Simulation summary

Crystal & Space group & System & Method & Result \\
\hline
NbWMoSe6 & Cm & sheet, 1 layer & rVV10 & density of states N(E) averaged over approximately E$_F$ ± 0.2 eV 0.546 states/eV per atom \\
RuAgCu$_2$ & P3m1 & (11-20) surface plane, 8.0 Å thick film & HSE06 & density of states N(E) averaged over approximately E$_F$ ± 0.2 eV 0.340 states/eV per atom; spin polarization near E$_F$ -16.38 % \\